Relaxed structures from a DFT study of N on Si's site at the threading edge (a-type) dislocation in SiC (P63mc)

They can include metastable forms and reference structures, such as a clean host or a free molecule. Learned potentials proposed many of the starting structures, and made any amorphous part.

The defect in the dipole's cell (C240NSi239, charge -1), relaxed in r2SCAN:
480
Lattice="13.9724 -16.1839 0.0157 16.7774 16.1839 -0.0009 0 0 10.0766" pbc="T T T"
Si 19.76 -5.722 0.012
Si 3.011 -3.272 0.004
Si 8.909 -3.338 0.007
Si 11.862 -3.199 0.009
Si 14.916 -3.131 0.011
Si 18.065 -3 0.012
Si 9.96 -0.527 0.008
Si 12.986 -0.443 0.009
Si 16.07 -0.371 0.018
Si 4.041 2.114 0.006
Si 7.647 2.097 0.022
Si 10.853 2.24 0.003
Si 4.813 -0.771 0.073
Si 7.122 -0.807 0.111
Si 19.831 2.554 0.077
Si 19.248 -0.231 0.199
C 20.749 0.835 0.207
C 5.961 -3.474 1.849
C 16.803 2.426 1.85
C 22.539 2.462 1.837
C 14.832 -13.963 1.897
C 10.41 -11.26 1.882
C 13.485 -11.273 1.894
C 16.62 -11.304 1.905
C 8.986 -8.608 1.878
C 12.031 -8.609 1.889
C 15.116 -8.578 1.899
C 18.232 -8.554 1.906
C 21.329 -8.536 1.908
C 7.482 -6.017 1.873
C 10.503 -5.973 1.886
C 13.533 -5.901 1.896
C 16.627 -5.823 1.902
C 22.901 -5.758 1.905
C 19.765 -5.712 1.913
C 8.914 -3.377 1.883
C 3.026 -3.263 1.886
C 11.858 -3.229 1.898
C 14.894 -3.158 1.903
C 24.618 -3.081 1.911
C 18.033 -3.017 1.913
C 21.394 -2.947 1.884
C 7.312 -0.774 1.933
C 4.684 -0.677 1.924
C 10.039 -0.552 1.888
C 1.837 -0.492 1.873
C 12.97 -0.456 1.895
C 15.963 -0.384 1.902
C 26.53 -0.419 1.898
C 29.589 -0.446 1.896
C 23.457 -0.325 1.88
C 4.092 2.105 1.894
C 7.491 2.055 1.903
C 10.765 2.211 1.894
C 28.497 2.247 1.888
C 13.863 2.302 1.883
C 25.463 2.294 1.873
C 19.649 2.66 1.89
C 5.811 4.821 1.892
C 8.969 4.886 1.9
C 12.093 4.975 1.89
C 15.14 5.049 1.878
C 24.163 5.004 1.871
C 18.131 5.129 1.865
C 21.166 5.13 1.865
C 22.718 7.641 1.869
C 10.466 7.671 1.891
C 13.556 7.703 1.885
C 16.601 7.727 1.878
C 19.646 7.691 1.875
C 21.2 10.213 1.872
C 18.177 10.331 1.881
C 12.055 10.386 1.888
C 15.136 10.38 1.884
C 16.819 13.031 1.886
C 13.765 13.061 1.888
C 18.891 -0.084 1.99
Si 20.989 1.489 2.279
Si 13.194 -14.86 2.524
Si 11.904 -12.165 2.52
Si 15.007 -12.18 2.521
Si 10.489 -9.501 2.518
Si 13.562 -9.49 2.523
Si 16.668 -9.482 2.524
Si 19.785 -9.5 2.525
Si 8.997 -6.873 2.519
Si 5.946 -6.83 2.517
Si 12.033 -6.84 2.523
Si 15.103 -6.77 2.526
Si 18.22 -6.694 2.528
Si 21.326 -6.67 2.531
Si 4.452 -4.253 2.513
Si 7.458 -4.302 2.513
Si 10.429 -4.221 2.521
Si 13.424 -4.113 2.527
Si 16.53 -4.003 2.531
Si 26.138 -4.008 2.535
Si 22.97 -3.932 2.547
Si 19.729 -3.82 2.542
Si 5.986 -1.771 2.509
Si 8.739 -1.633 2.519
Si 3.195 -1.501 2.532
Si 11.579 -1.441 2.523
Si 14.565 -1.366 2.525
Si 24.906 -1.302 2.548
Si 27.998 -1.346 2.532
Si 5.689 0.991 2.472
Si 9.278 1.167 2.505
Si 2.358 1.259 2.503
Si 12.433 1.318 2.515
Si 15.457 1.396 2.514
Si 23.88 1.445 2.512
Si 26.899 1.352 2.522
Si 18.334 1.59 2.501
Si 4.2 3.922 2.499
Si 7.412 3.897 2.499
Si 10.586 4.016 2.51
Si 13.673 4.091 2.512
Si 25.622 4.058 2.511
Si 16.679 4.173 2.505
Si 22.613 4.17 2.509
Si 19.652 4.318 2.532
Si 8.924 6.725 2.515
Si 24.216 6.737 2.512
Si 12.03 6.777 2.515
Si 15.092 6.816 2.514
Si 18.115 6.848 2.512
Si 21.177 6.835 2.512
Si 19.665 9.411 2.517
Si 10.48 9.492 2.517
Si 13.584 9.486 2.516
Si 16.637 9.474 2.517
Si 15.256 12.149 2.518
Si 18.27 12.079 2.519
Si 17.061 14.806 2.515
Si 17.649 -1.214 2.566
Si 21.913 -1.248 2.611
C 5.966 -1.859 4.327
C 20.984 1.444 4.261
C 13.24 -14.865 4.424
C 11.926 -12.172 4.416
C 15.025 -12.184 4.421
C 10.498 -9.511 4.41
C 13.572 -9.495 4.419
C 16.674 -9.485 4.427
C 19.788 -9.516 4.434
C 8.999 -6.888 4.404
C 12.034 -6.851 4.415
C 5.944 -6.839 4.398
C 15.104 -6.773 4.428
C 18.222 -6.702 4.435
C 21.328 -6.687 4.439
C 4.447 -4.28 4.386
C 7.461 -4.332 4.391
C 10.428 -4.247 4.406
C 13.409 -4.124 4.423
C 16.525 -3.999 4.44
C 26.162 -4.016 4.435
C 19.747 -3.818 4.446
C 8.771 -1.709 4.401
C 3.238 -1.522 4.407
C 11.55 -1.467 4.42
C 14.55 -1.381 4.425
C 28.049 -1.356 4.427
C 21.993 -1.315 4.355
C 24.961 -1.305 4.442
C 5.636 1.064 4.415
C 9.254 1.17 4.423
C 2.394 1.263 4.415
C 12.379 1.308 4.421
C 26.943 1.342 4.416
C 15.399 1.384 4.418
C 23.927 1.4 4.396
C 18.256 1.639 4.371
C 4.203 3.93 4.41
C 7.404 3.868 4.414
C 10.572 4.005 4.415
C 25.639 4.043 4.404
C 13.654 4.076 4.413
C 22.612 4.132 4.392
C 16.657 4.176 4.404
C 19.651 4.306 4.397
C 8.919 6.709 4.418
C 24.215 6.722 4.399
C 12.028 6.763 4.415
C 15.087 6.81 4.408
C 18.114 6.839 4.4
C 21.176 6.83 4.392
C 19.663 9.401 4.396
C 10.49 9.471 4.421
C 13.594 9.479 4.414
C 16.645 9.467 4.405
C 15.282 12.14 4.41
C 18.288 12.07 4.4
C 17.111 14.792 4.411
C 22.989 -3.979 4.455
C 17.684 -1.214 4.454
Si 19.032 0.058 4.939
Si 19.716 2.552 4.935
Si 14.859 -13.97 5.044
Si 10.416 -11.274 5.037
Si 13.497 -11.281 5.04
Si 16.626 -11.308 5.038
Si 8.982 -8.627 5.036
Si 12.034 -8.618 5.04
Si 15.119 -8.58 5.042
Si 18.234 -8.56 5.044
Si 21.329 -8.546 5.047
Si 7.479 -6.039 5.039
Si 10.498 -5.991 5.042
Si 13.528 -5.906 5.045
Si 16.628 -5.817 5.048
Si 19.768 -5.717 5.044
Si 5.959 -3.522 5.043
Si 8.907 -3.431 5.048
Si 3.05 -3.28 5.033
Si 11.837 -3.243 5.044
Si 14.877 -3.155 5.048
Si 4.798 -0.694 5
Si 12.933 -0.468 5.049
Si 26.574 -0.428 5.046
Si 23.447 -0.348 5.035
Si 7.491 2.014 5.039
Si 4.093 2.117 5.02
Si 10.749 2.204 5.039
Si 28.522 2.236 5.042
Si 13.839 2.283 5.044
Si 22.463 2.331 4.988
Si 25.469 2.271 5.033
Si 5.812 4.809 5.029
Si 8.964 4.864 5.027
Si 12.089 4.96 5.033
Si 15.134 5.037 5.034
Si 24.152 4.968 5.025
Si 18.136 5.1 5.037
Si 21.166 5.102 5.023
Si 22.712 7.623 5.033
Si 10.471 7.656 5.033
Si 13.56 7.693 5.034
Si 16.609 7.711 5.034
Si 19.647 7.675 5.031
Si 21.198 10.196 5.036
Si 18.188 10.321 5.033
Si 12.068 10.381 5.036
Si 15.151 10.371 5.036
Si 16.85 13.023 5.035
Si 13.796 13.057 5.035
Si 22.916 -5.78 5.055
Si 24.641 -3.081 5.051
Si 18.041 -2.989 5.059
Si 21.443 -2.94 5.057
Si 7.287 -1.035 5.099
Si 9.979 -0.568 5.063
Si 1.91 -0.502 5.054
Si 29.643 -0.454 5.051
Si 15.97 -0.37 5.05
Si 16.782 2.421 5.051
C 19.802 2.416 6.84
C 14.848 -13.966 6.938
C 10.416 -11.259 6.923
C 13.491 -11.269 6.93
C 16.618 -11.301 6.934
C 8.99 -8.598 6.917
C 12.034 -8.599 6.928
C 15.118 -8.57 6.936
C 18.233 -8.563 6.943
C 21.331 -8.543 6.947
C 7.483 -6.008 6.914
C 10.495 -5.954 6.924
C 13.531 -5.888 6.935
C 16.637 -5.805 6.946
C 19.76 -5.723 6.945
C 5.957 -3.501 6.905
C 8.878 -3.356 6.914
C 3.042 -3.278 6.903
C 11.83 -3.218 6.929
C 14.889 -3.144 6.94
C 24.593 -3.054 6.949
C 5.136 -0.782 6.874
C 6.781 -0.81 6.887
C 9.824 -0.552 6.941
C 2.026 -0.507 6.937
C 12.909 -0.461 6.936
C 29.653 -0.45 6.939
C 15.994 -0.386 6.935
C 26.532 -0.419 6.935
C 23.341 -0.301 6.936
C 19.239 -0.05 6.866
C 4.096 2.118 6.924
C 7.582 2.089 6.936
C 10.797 2.228 6.935
C 28.512 2.243 6.931
C 13.882 2.298 6.934
C 25.47 2.287 6.916
C 16.865 2.375 6.931
C 22.539 2.47 6.886
C 5.823 4.802 6.931
C 8.99 4.901 6.923
C 12.108 4.984 6.926
C 15.161 5.036 6.921
C 24.168 5.017 6.904
C 18.179 5.074 6.912
C 21.157 5.153 6.889
C 10.469 7.68 6.929
C 13.565 7.706 6.925
C 16.619 7.712 6.918
C 19.643 7.703 6.907
C 22.713 7.654 6.91
C 21.196 10.219 6.91
C 18.182 10.336 6.914
C 12.053 10.4 6.93
C 15.147 10.382 6.923
C 16.845 13.034 6.919
C 13.774 13.069 6.925
C 22.886 -5.742 6.955
C 18.065 -2.967 6.956
C 21.337 -2.879 6.965
N 20.191 1.01 7.279
Si 4.583 -2.492 7.544
Si 18.298 3.318 7.549
Si 24.057 3.276 7.533
Si 21.159 3.457 7.533
Si 16.508 -13.106 7.567
Si 13.334 -13.05 7.563
Si 11.971 -10.374 7.559
Si 15.073 -10.38 7.562
Si 18.221 -10.421 7.565
Si 8.931 -10.341 7.553
Si 7.478 -7.727 7.558
Si 10.51 -7.715 7.56
Si 13.564 -7.683 7.562
Si 16.669 -7.642 7.565
Si 19.776 -7.595 7.566
Si 22.878 -7.586 7.572
Si 5.957 -5.187 7.561
Si 8.963 -5.104 7.565
Si 11.972 -5.005 7.563
Si 15.036 -4.942 7.566
Si 24.486 -4.859 7.569
Si 18.167 -4.822 7.57
Si 21.321 -4.765 7.569
Si 7.348 -2.551 7.568
Si 10.258 -2.334 7.564
Si 13.278 -2.25 7.564
Si 16.369 -2.162 7.567
Si 26.24 -2.193 7.566
Si 23.052 -2.08 7.568
Si 19.609 -1.94 7.559
Si 3.753 0.343 7.564
Si 8.099 0.337 7.585
Si 0.545 0.446 7.557
Si 11.257 0.452 7.569
Si 14.345 0.523 7.569
Si 25.055 0.537 7.559
Si 28.169 0.476 7.567
Si 17.414 0.63 7.563
Si 21.981 0.861 7.597
Si 5.833 2.931 7.568
Si 9.125 3.092 7.558
Si 12.284 3.192 7.56
Si 27.032 3.159 7.557
Si 15.328 3.262 7.565
Si 7.384 5.779 7.552
Si 10.52 5.861 7.554
Si 13.614 5.919 7.555
Si 16.652 5.949 7.555
Si 22.693 5.933 7.553
Si 19.652 5.984 7.552
Si 21.183 8.503 7.555
Si 12.019 8.599 7.554
Si 15.1 8.606 7.554
Si 18.142 8.589 7.553
Si 19.728 11.158 7.554
Si 13.633 11.286 7.554
Si 16.703 11.263 7.554
Si 18.422 13.902 7.553
Si 15.373 13.959 7.553
C 8.934 -10.319 9.438
C 7.482 -7.706 9.437
C 10.514 -7.701 9.448
C 5.961 -5.154 9.432
C 8.979 -5.085 9.447
C 4.526 -2.477 9.428
C 7.405 -2.508 9.433
C 3.567 0.37 9.433
C 8.293 0.375 9.442
C 27.019 3.176 9.444
C 15.364 3.281 9.441
C 24.086 3.317 9.405
C 18.321 3.364 9.412
C 21.183 3.489 9.392
C 13.624 5.931 9.448
C 16.657 5.972 9.437
C 19.658 6.005 9.428
C 22.702 5.958 9.428
C 21.189 8.52 9.436
C 15.096 8.618 9.446
C 18.138 8.599 9.441
C 19.715 11.166 9.443
C 16.688 11.272 9.447
C 18.375 13.914 9.445
C 15.334 13.966 9.448
C 14.431 -15.726 9.458
C 16.482 -13.097 9.47
C 13.306 -13.039 9.458
C 11.962 -10.363 9.452
C 15.063 -10.374 9.464
C 18.221 -10.423 9.472
C 13.563 -7.675 9.46
C 16.667 -7.644 9.468
C 19.775 -7.589 9.474
C 22.876 -7.583 9.474
C 11.984 -4.989 9.458
C 15.047 -4.939 9.465
C 24.48 -4.862 9.471
C 18.165 -4.838 9.473
C 21.321 -4.77 9.473
C 10.304 -2.31 9.454
C 13.319 -2.236 9.462
C 16.402 -2.168 9.471
C 26.211 -2.193 9.468
C 23.042 -2.097 9.473
C 19.621 -2.001 9.496
C 11.357 0.474 9.452
C 14.417 0.536 9.459
C 25.043 0.538 9.453
C 28.123 0.483 9.459
C 17.512 0.618 9.456
C 22.049 0.809 9.488
C 5.835 2.89 9.465
C 9.154 3.109 9.465
C 12.319 3.21 9.456
C 7.384 5.78 9.46
C 10.527 5.872 9.457
C 12.017 8.604 9.453
C 13.618 11.291 9.45
Si 14.803 -13.96 10.083
Si 13.471 -11.262 10.08
Si 16.603 -11.296 10.084
Si 10.401 -11.247 10.074
Si 8.986 -8.584 10.075
Si 12.028 -8.591 10.078
Si 15.111 -8.567 10.081
Si 18.232 -8.557 10.084
Si 21.33 -8.534 10.087
Si 7.482 -5.986 10.078
Si 10.503 -5.945 10.08
Si 13.537 -5.879 10.082
Si 16.636 -5.809 10.082
Si 22.885 -5.734 10.084
Si 5.957 -3.438 10.063
Si 24.578 -3.058 10.089
Si 21.337 -2.899 10.072
Si 1.904 -0.496 10.066
Si 26.503 -0.412 10.083
Si 29.592 -0.443 10.085
Si 23.397 -0.308 10.082
Si 13.942 2.31 10.076
Si 25.444 2.304 10.069
Si 28.474 2.251 10.079
Si 16.94 2.379 10.06
Si 22.572 2.52 10.051
Si 5.823 4.802 10.069
Si 9.005 4.914 10.077
Si 12.127 4.996 10.074
Si 15.183 5.045 10.071
Si 24.169 5.035 10.069
Si 18.186 5.1 10.066
Si 21.169 5.161 10.071
Si 10.474 7.689 10.072
Si 13.568 7.713 10.072
Si 16.619 7.723 10.071
Si 19.649 7.714 10.075
Si 22.717 7.666 10.072
Si 21.2 10.238 10.075
Si 18.173 10.339 10.075
Si 12.046 10.403 10.072
Si 15.135 10.389 10.073
Si 16.812 13.043 10.076
Si 13.746 13.074 10.074

The defect in the dipole's cell (C240NSi239, charge -1), relaxed in r2SCAN:
480
Lattice="13.9724 -16.1839 0.0157 16.7774 16.1839 -0.0009 0 0 10.0766" pbc="T T T"
Si 3.004 -3.269 0.005
Si 8.903 -3.326 0.009
Si 11.856 -3.196 0.008
Si 14.903 -3.144 0.008
Si 18.041 -3.049 0.013
Si 9.951 -0.52 0.007
Si 12.971 -0.445 0.007
Si 16.035 -0.387 0.017
Si 23.32 -0.294 0.025
Si 4.046 2.11 0.009
Si 7.658 2.1 0.023
Si 10.868 2.241 0.004
Si 19.86 2.545 0.024
Si 22.528 2.524 0.021
Si 9.018 4.912 0.001
Si 4.802 -0.772 0.076
Si 7.109 -0.798 0.11
Si 19.182 -0.272 0.106
C 5.955 -3.471 1.849
C 14.83 -13.965 1.898
C 10.416 -11.252 1.889
C 13.487 -11.276 1.897
C 16.625 -11.313 1.907
C 9.001 -8.585 1.881
C 12.034 -8.605 1.892
C 15.114 -8.59 1.9
C 18.234 -8.566 1.906
C 21.335 -8.541 1.909
C 7.485 -6.002 1.876
C 10.504 -5.956 1.887
C 13.529 -5.904 1.896
C 16.617 -5.847 1.9
C 22.896 -5.753 1.907
C 19.759 -5.728 1.912
C 8.905 -3.357 1.885
C 3.017 -3.263 1.887
C 11.852 -3.22 1.897
C 14.885 -3.165 1.9
C 18.015 -3.061 1.908
C 24.6 -3.072 1.905
C 21.37 -2.939 1.901
C 7.286 -0.754 1.938
C 4.669 -0.683 1.925
C 1.827 -0.492 1.874
C 10.031 -0.54 1.886
C 12.973 -0.455 1.892
C 15.986 -0.397 1.9
C 26.506 -0.41 1.9
C 29.577 -0.442 1.896
C 23.383 -0.305 1.902
C 19.016 -0.195 1.931
C 4.104 2.097 1.895
C 7.518 2.062 1.904
C 10.8 2.217 1.895
C 13.925 2.295 1.888
C 25.416 2.309 1.882
C 28.481 2.251 1.892
C 16.953 2.385 1.877
C 22.449 2.525 1.948
C 19.915 2.565 1.942
C 5.822 4.814 1.893
C 8.986 4.886 1.902
C 12.119 4.972 1.893
C 15.18 5.028 1.886
C 24.199 5.049 1.868
C 18.168 5.11 1.868
C 21.185 5.164 1.871
C 10.474 7.671 1.893
C 13.569 7.696 1.888
C 16.614 7.719 1.882
C 19.649 7.703 1.878
C 22.726 7.661 1.876
C 21.198 10.221 1.874
C 18.173 10.335 1.882
C 12.053 10.389 1.888
C 15.135 10.379 1.885
C 16.811 13.035 1.886
C 13.755 13.066 1.886
Si 13.185 -14.859 2.525
Si 11.906 -12.162 2.524
Si 15.011 -12.183 2.522
Si 10.495 -9.491 2.523
Si 13.562 -9.494 2.525
Si 16.67 -9.492 2.525
Si 19.791 -9.507 2.525
Si 9.002 -6.852 2.523
Si 5.948 -6.81 2.521
Si 12.029 -6.835 2.524
Si 15.095 -6.784 2.525
Si 18.215 -6.708 2.527
Si 21.325 -6.673 2.531
Si 7.454 -4.288 2.515
Si 4.445 -4.246 2.515
Si 10.422 -4.205 2.522
Si 13.413 -4.115 2.525
Si 16.511 -4.031 2.528
Si 26.125 -4 2.532
Si 22.947 -3.913 2.546
Si 19.717 -3.837 2.541
Si 5.97 -1.772 2.51
Si 8.723 -1.61 2.522
Si 3.183 -1.502 2.532
Si 11.573 -1.432 2.522
Si 14.567 -1.371 2.523
Si 17.68 -1.255 2.529
Si 24.862 -1.29 2.538
Si 27.982 -1.34 2.529
Si 5.723 0.968 2.468
Si 9.308 1.185 2.506
Si 2.361 1.257 2.503
Si 12.475 1.32 2.516
Si 15.542 1.383 2.518
Si 23.833 1.442 2.536
Si 26.872 1.359 2.524
Si 18.527 1.483 2.524
Si 4.21 3.914 2.499
Si 7.428 3.897 2.5
Si 10.608 4.019 2.512
Si 13.705 4.082 2.517
Si 16.729 4.142 2.517
Si 25.63 4.074 2.52
Si 19.692 4.311 2.526
Si 22.663 4.279 2.527
Si 8.933 6.725 2.516
Si 12.042 6.775 2.518
Si 15.109 6.803 2.519
Si 18.131 6.843 2.519
Si 24.236 6.778 2.52
Si 21.181 6.866 2.521
Si 19.661 9.422 2.52
Si 10.476 9.497 2.517
Si 13.584 9.485 2.517
Si 16.637 9.472 2.519
Si 18.261 12.083 2.52
Si 15.248 12.152 2.517
Si 17.051 14.809 2.514
Si 21.764 -1.169 2.628
N 21.173 2.122 2.619
C 21.151 1.94 4.016
C 5.954 -1.859 4.327
C 13.246 -14.864 4.424
C 11.935 -12.169 4.419
C 15.031 -12.186 4.423
C 10.504 -9.5 4.415
C 13.571 -9.501 4.421
C 16.676 -9.494 4.428
C 19.793 -9.521 4.434
C 9.004 -6.864 4.406
C 5.944 -6.821 4.401
C 12.027 -6.849 4.416
C 15.089 -6.794 4.426
C 18.216 -6.715 4.434
C 21.325 -6.687 4.438
C 4.44 -4.274 4.387
C 7.454 -4.32 4.391
C 10.416 -4.232 4.406
C 13.388 -4.133 4.42
C 16.486 -4.047 4.432
C 26.155 -4.013 4.433
C 19.724 -3.823 4.445
C 8.75 -1.689 4.402
C 3.228 -1.524 4.407
C 11.527 -1.461 4.417
C 14.501 -1.396 4.419
C 28.049 -1.355 4.423
C 17.559 -1.295 4.421
C 24.963 -1.303 4.423
C 21.925 -1.228 4.392
C 5.656 1.054 4.414
C 9.271 1.181 4.423
C 2.401 1.261 4.415
C 12.4 1.31 4.42
C 26.955 1.349 4.417
C 15.434 1.366 4.418
C 23.961 1.415 4.409
C 18.334 1.553 4.405
C 4.213 3.924 4.41
C 7.417 3.87 4.415
C 10.588 4.008 4.416
C 13.673 4.07 4.416
C 25.657 4.062 4.415
C 16.686 4.151 4.414
C 19.659 4.311 4.396
C 22.685 4.263 4.396
C 8.926 6.709 4.419
C 12.036 6.764 4.418
C 15.098 6.8 4.413
C 18.119 6.843 4.405
C 24.243 6.775 4.406
C 21.179 6.853 4.398
C 19.66 9.41 4.399
C 10.486 9.478 4.422
C 13.594 9.476 4.415
C 16.643 9.469 4.407
C 15.277 12.141 4.41
C 18.281 12.073 4.4
C 17.108 14.793 4.41
C 22.971 -3.954 4.454
Si 14.866 -13.971 5.045
Si 10.435 -11.262 5.044
Si 13.504 -11.283 5.043
Si 16.633 -11.314 5.039
Si 9.003 -8.594 5.044
Si 12.039 -8.614 5.043
Si 15.116 -8.594 5.043
Si 18.236 -8.57 5.045
Si 21.333 -8.547 5.047
Si 7.48 -6.023 5.042
Si 10.499 -5.973 5.043
Si 13.52 -5.914 5.044
Si 16.609 -5.849 5.046
Si 19.761 -5.722 5.044
Si 5.951 -3.516 5.046
Si 8.895 -3.413 5.048
Si 3.042 -3.278 5.034
Si 11.824 -3.237 5.043
Si 14.853 -3.173 5.043
Si 24.632 -3.078 5.047
Si 17.986 -3.048 5.048
Si 4.786 -0.698 5
Si 12.911 -0.471 5.047
Si 15.922 -0.412 5.044
Si 26.58 -0.425 5.042
Si 23.465 -0.348 5.019
Si 18.881 -0.134 5.027
Si 7.51 2.021 5.039
Si 4.105 2.112 5.02
Si 10.767 2.209 5.039
Si 28.534 2.24 5.044
Si 13.866 2.275 5.042
Si 25.501 2.286 5.047
Si 22.606 2.498 4.964
Si 19.727 2.552 4.964
Si 5.821 4.806 5.03
Si 8.976 4.866 5.028
Si 12.104 4.959 5.035
Si 15.155 5.022 5.04
Si 24.208 5.04 5.047
Si 18.145 5.107 5.045
Si 21.178 5.129 5.033
Si 22.721 7.645 5.039
Si 10.475 7.659 5.034
Si 13.567 7.689 5.037
Si 16.61 7.714 5.038
Si 19.647 7.688 5.037
Si 21.195 10.206 5.039
Si 18.183 10.326 5.036
Si 12.065 10.381 5.035
Si 15.148 10.373 5.036
Si 16.844 13.025 5.035
Si 13.79 13.058 5.032
Si 22.907 -5.766 5.052
Si 21.421 -2.898 5.056
Si 7.263 -1.01 5.096
Si 9.965 -0.559 5.064
Si 1.906 -0.501 5.055
Si 29.643 -0.452 5.051
Si 16.83 2.383 5.053
C 22.606 2.531 6.842
C 19.773 2.554 6.846
C 14.856 -13.967 6.94
C 13.497 -11.272 6.933
C 16.624 -11.308 6.935
C 10.432 -11.249 6.93
C 9.004 -8.577 6.923
C 12.037 -8.597 6.93
C 15.114 -8.588 6.937
C 18.235 -8.577 6.944
C 21.335 -8.55 6.947
C 7.485 -5.994 6.916
C 10.495 -5.943 6.925
C 13.521 -5.898 6.934
C 16.613 -5.851 6.943
C 19.753 -5.742 6.946
C 5.952 -3.495 6.907
C 3.037 -3.276 6.904
C 8.87 -3.345 6.915
C 11.816 -3.217 6.927
C 14.861 -3.167 6.935
C 18.001 -3.076 6.947
C 24.595 -3.066 6.947
C 5.128 -0.781 6.875
C 6.77 -0.804 6.889
C 2.029 -0.507 6.937
C 9.807 -0.545 6.941
C 12.871 -0.465 6.935
C 15.906 -0.416 6.933
C 26.592 -0.42 6.934
C 29.671 -0.45 6.939
C 18.908 -0.32 6.916
C 23.548 -0.344 6.909
C 4.104 2.115 6.924
C 7.591 2.091 6.936
C 10.806 2.23 6.935
C 28.527 2.247 6.934
C 13.891 2.291 6.934
C 25.502 2.299 6.934
C 16.883 2.353 6.939
C 5.832 4.796 6.931
C 9 4.9 6.924
C 12.119 4.982 6.928
C 15.174 5.027 6.928
C 18.167 5.107 6.924
C 24.203 5.053 6.925
C 21.183 5.176 6.899
C 10.474 7.679 6.93
C 13.571 7.702 6.928
C 16.617 7.723 6.922
C 19.647 7.713 6.912
C 22.724 7.675 6.914
C 21.195 10.227 6.912
C 18.18 10.34 6.915
C 12.054 10.395 6.93
C 15.145 10.385 6.924
C 16.843 13.035 6.918
C 13.775 13.066 6.923
C 22.882 -5.742 6.953
C 21.312 -2.875 6.961
Si 4.576 -2.49 7.545
Si 22.319 0.835 7.528
Si 20.104 0.869 7.545
Si 24.099 3.311 7.549
Si 21.193 3.471 7.529
Si 13.343 -13.05 7.566
Si 16.515 -13.11 7.568
Si 11.983 -10.369 7.564
Si 15.078 -10.39 7.564
Si 18.228 -10.43 7.566
Si 8.96 -10.314 7.565
Si 7.489 -7.709 7.562
Si 10.521 -7.7 7.564
Si 13.566 -7.689 7.564
Si 16.661 -7.669 7.565
Si 19.778 -7.608 7.566
Si 22.879 -7.588 7.572
Si 5.956 -5.178 7.563
Si 8.963 -5.091 7.567
Si 11.969 -5.001 7.563
Si 15.025 -4.963 7.564
Si 18.135 -4.884 7.564
Si 24.485 -4.865 7.568
Si 21.312 -4.769 7.568
Si 7.341 -2.541 7.569
Si 10.249 -2.326 7.564
Si 13.262 -2.254 7.562
Si 16.334 -2.197 7.565
Si 26.245 -2.193 7.565
Si 19.504 -2.057 7.565
Si 23.064 -2.083 7.569
Si 3.751 0.342 7.565
Si 8.091 0.339 7.586
Si 0.551 0.446 7.558
Si 11.242 0.452 7.569
Si 14.306 0.508 7.567
Si 25.142 0.527 7.564
Si 28.195 0.477 7.567
Si 17.311 0.572 7.577
Si 5.841 2.928 7.568
Si 9.136 3.092 7.558
Si 12.297 3.189 7.561
Si 15.343 3.247 7.569
Si 27.055 3.17 7.566
Si 18.285 3.361 7.551
Si 7.393 5.775 7.553
Si 10.529 5.86 7.555
Si 13.625 5.914 7.559
Si 16.65 5.967 7.561
Si 19.661 5.994 7.558
Si 22.713 5.96 7.559
Si 21.188 8.514 7.558
Si 12.024 8.596 7.556
Si 15.1 8.612 7.557
Si 18.142 8.595 7.556
Si 19.725 11.163 7.556
Si 13.631 11.287 7.554
Si 16.7 11.265 7.555
Si 18.418 13.904 7.554
Si 15.373 13.961 7.552
C 8.948 -10.306 9.444
C 7.492 -7.691 9.441
C 5.96 -5.147 9.434
C 8.98 -5.072 9.449
C 4.519 -2.476 9.428
C 7.398 -2.499 9.435
C 3.561 0.369 9.433
C 8.286 0.377 9.442
C 20.412 0.879 9.433
C 22.033 0.857 9.425
C 24.063 3.319 9.445
C 18.336 3.373 9.444
C 21.201 3.532 9.397
C 16.666 5.976 9.444
C 19.666 6.018 9.434
C 22.718 5.983 9.434
C 21.194 8.53 9.44
C 15.099 8.62 9.449
C 18.139 8.605 9.444
C 19.712 11.17 9.445
C 16.684 11.276 9.448
C 18.368 13.916 9.445
C 15.326 13.969 9.447
C 14.426 -15.725 9.458
C 16.485 -13.102 9.471
C 13.305 -13.04 9.462
C 11.969 -10.361 9.457
C 15.066 -10.384 9.466
C 18.227 -10.434 9.473
C 10.522 -7.691 9.451
C 13.566 -7.679 9.461
C 16.664 -7.666 9.467
C 19.777 -7.604 9.474
C 22.88 -7.587 9.475
C 11.984 -4.985 9.458
C 15.042 -4.952 9.463
C 18.148 -4.878 9.469
C 24.473 -4.859 9.47
C 21.312 -4.78 9.475
C 10.298 -2.302 9.453
C 13.311 -2.238 9.459
C 16.387 -2.186 9.467
C 26.2 -2.187 9.466
C 19.577 -2.068 9.489
C 23.015 -2.087 9.475
C 11.348 0.475 9.451
C 14.396 0.528 9.456
C 25.017 0.545 9.46
C 28.114 0.488 9.46
C 17.454 0.602 9.457
C 5.844 2.886 9.466
C 9.168 3.108 9.466
C 12.338 3.207 9.459
C 27.014 3.183 9.454
C 15.391 3.268 9.453
C 7.393 5.773 9.461
C 10.541 5.87 9.46
C 13.64 5.926 9.454
C 12.023 8.604 9.455
C 13.614 11.295 9.45
Si 14.803 -13.962 10.085
Si 13.475 -11.265 10.083
Si 16.608 -11.303 10.086
Si 10.409 -11.24 10.082
Si 8.996 -8.569 10.08
Si 12.032 -8.589 10.082
Si 15.111 -8.58 10.083
Si 18.234 -8.571 10.084
Si 21.335 -8.541 10.087
Si 7.485 -5.971 10.081
Si 10.504 -5.934 10.082
Si 13.534 -5.884 10.082
Si 16.626 -5.836 10.082
Si 19.753 -5.74 10.088
Si 22.88 -5.736 10.086
Si 5.952 -3.431 10.064
Si 24.562 -3.05 10.086
Si 21.307 -2.912 10.082
Si 1.897 -0.495 10.067
Si 26.483 -0.407 10.088
Si 29.583 -0.44 10.086
Si 13.961 2.302 10.079
Si 25.433 2.307 10.078
Si 28.47 2.253 10.083
Si 16.967 2.359 10.078
Si 5.832 4.795 10.07
Si 12.143 4.992 10.077
Si 15.201 5.036 10.078
Si 18.197 5.111 10.072
Si 24.18 5.055 10.072
Si 21.187 5.194 10.076
Si 10.48 7.688 10.074
Si 13.576 7.71 10.075
Si 16.622 7.726 10.076
Si 19.651 7.726 10.078
Si 22.727 7.687 10.078
Si 21.199 10.248 10.078
Si 18.169 10.345 10.077
Si 12.043 10.406 10.072
Si 15.132 10.392 10.074
Si 16.805 13.047 10.076
Si 13.737 13.079 10.072
